Calculated properties

Formula, Symmetry, Case, Functional, Remark, Result, lab value
GaIn3Sc2N6, C2/m, "neutral Ga-on-In antisite defect (site 1 of 2), 36-atom supercell", DFT-HSE06, -, calculated width of the largest electronic gap close to E_F 1.555 eV; calculated energy of the lowest unoccupied state relative to the highest occupied state 1.555 eV, -
KAsF6, R-3m, "(11-20) surface, 3.7 Å film", WC, -, ionization potential (IP) 9.3 eV, -
Zn4Mg6Sr, P-6m2, "neutral Zn vacancy (8-fold site), 33-atom simulation cell, with respect to the elemental phases", PET-OMat-S (machine-learned potential), -, energy of formation 0.9 eV, -
diamond (C), -, -, DFT (LDA), -, bulk modulus 466 GPa, "bulk modulus = 444.8 GPa (diamond, single crystal, 298 K, from measured c11 and c12, Brillouin scattering)"
Sn3Ta2Se10, P-1, "Bi-on-Sn substitution (site 1 of 2), 1 out of 6", BEEF-vdW, -, "near-Fermi-level density of states (DOS, window half-width ≈ 0.4 eV) 0.279 states/eV per atom", -
PtPdTi10, C2/m, -, rev-vdW-DF2, -, "near-Fermi-level density of states (DOS, window half-width ≈ 0.4 eV) 1.386 states/eV per atom", -
ZrS2IBr, P-1, "nanosheet, 1-layer", rev-vdW-DF2, -, conduction band minimum below the vacuum level 4.7 eV, -
ZnRh4Hf2Sc, R-3m, -, DFT-HSE06, doubtful: it includes the strain energy of another functional's geometry, enthalpy of formation -1.1 eV per atom, -
Sc2AgAuAl2, P3, -, rMS-RPBEl, -, "near-Fermi-level density of states (DOS, window half-width ≈ 0.4 eV) 0.381 states/eV per atom", -
AlGa2Zr6(10-10), P-62m, 13.0 Å thick layer, DFT-HSE06, -, "near-Fermi-level density of states (DOS, window half-width ≈ 0.2 eV) 0.981 states/eV per atom", -
Cs2AcYS4, P2/m, "Br substituting for S (next to 2 Ac and 1 Y), 1 in 16", DFT-PBEsol, -, energy of substitution 0.6 eV, -
Ni3Pt2Co, P3m1, -, PET-OMat-S (machine-learned potential), -, enthalpy of formation 0.0 eV per atom, -
Al2PSb, R3m, -, MACE-MPA-0+D3(BJ) (machine-learned potential), -, average volume per atom 24 Å³ per atom, -
AlB2-type TaB2, P6/mmm, "Te substituting for B, 1 in 16", DFT-PBEsol, -, energy of substitution 10.6 eV, -
Ti4HfSe8Te2, P-3m1, "neutral native Ti interstitial, 45-atom simulation cell, with respect to the elemental phases", r2SCAN+D3(BJ), doubtful, energy of formation -1.2 eV, -
Sn2YMg, P4/mmm, "neutral Sn-on-Y antisite defect, 32-atom supercell", DFT-HSE06, -, "near-Fermi-level density of states (DOS, window half-width ≈ 0.4 eV) 0.406 states/eV per atom", -
SrCuO2, Cmcm, "Rb substituting for Sr, 1 in 8", DFT-HSE06, -, "near-Fermi-level density of states (DOS, window half-width ≈ 0.4 eV) 0.115 states/eV per atom", -
Mn5Nb4Zr(110), P4/mmm, 8.6 Å thick layer, DFT-r2SCAN, -, "near-Fermi-level density of states (DOS, window half-width ≈ 0.2 eV) 0.616 states/eV per atom; spin polarization near the Fermi level -35.20 %; highest spin moment of any atom 3.185 μ_B", -
Mo2V3NbSi4, Amm2, -, HISS, -, "near-Fermi-level density of states (DOS, window half-width ≈ 0.4 eV) 0.414 states/eV per atom; alloy formation enthalpy from the P4/mbm parent compounds Nb2MoSi2 and V2MoSi2 23.32 meV atom⁻¹", -
HgZnSe2, Cm, -, DFT-PBEsol, -, bulk modulus 57 GPa, -
YbCeSe3, Cmcm, "(110) surface, 7.6 Å film", PET-OMat-S (machine-learned potential), -, specific surface energy 0.7 J m-2, -
ScHf2N3, P-3m1, "(10-10) surface, 11.0 Å film", rev-vdW-DF2, doubtful: it includes the strain energy of another functional's geometry, specific surface energy 3.3 J m-2, -
Al2Ga5PAs6, I-4m2, "neutral P-on-As antisite defect (site 2 of 3), 28-atom supercell", DFT-r2SCAN, -, calculated width of the largest electronic gap close to E_F 1.372 eV; calculated energy of the lowest unoccupied state relative to the highest occupied state 1.372 eV, -
Ta3Zr2Ge4(010), P2_1/c, 10.4 Å thick layer, HSEsol, -, "near-Fermi-level density of states (DOS, window half-width ≈ 0.2 eV) 0.319 states/eV per atom", -
Al4InPAs4, Cm, -, optB86b-vdW, -, m_h* (harmonic average over directions) 0.248 m_0, -
GaGeSe, C2/m, -, r2SCAN+D3(BJ), -, lattice constant a 6.687 Å; unit-cell edge length b 3.867 Å; unit-cell parameter c 11.39 Å; crystal density 5.090 g/cm³; mean distance to the closest neighbouring atom 2.432 Å; average distance between Ga and its 4 nearest neighbours 2.468 Å, -
Al2AsSb, Fdd2, -, DFT-r2SCAN, -, m_h* (harmonic average over directions) 0.271 m_0, -
Ag5Pt7, C2/m, -, MS1, -, "near-Fermi-level density of states (DOS, window half-width ≈ 0.4 eV) 0.651 states/eV per atom", -
HgCaO2(11-20), P6_3/mmc, 5.3 Å thick layer, DFT-r2SCAN, -, calculated minimum direct band gap 2.565 eV, -
TaRhNiZn, I-4m2, "(100) surface, 5.8 Å film", DFT-r2SCAN, -, "near-Fermi-level density of states (DOS, window half-width ≈ 0.2 eV) 0.690 states/eV per atom", -
Cs2BeO2, C2/m, -, MACE-MPA-0 (machine-learned potential), without LO-TO splitting, top zone-centre optical mode 1063 1/cm, -
Sn2Te5, C2/m, -, HISS, -, calculated band gap 1.1 eV, -